Computed values

| Crystal | Case | Theory | Remark | Energy of segregation from the most favourable site in bulk CoSi₂ (negative if exothermic) [eV] |
|---|---|---|---|---|
| asymmetric 61.9° (1 5̄ 5)/(7̄ 1̄ 1) Σ17 CSL boundary in CoSi₂ (CaF2 structure) decorated with C interstitials | site ranked 56 of 107 from the most stable by a learned potential, 0.99 solute atoms per nm² | r²SCAN | not checked against measurements; may depend on the cell's size | 0.42 |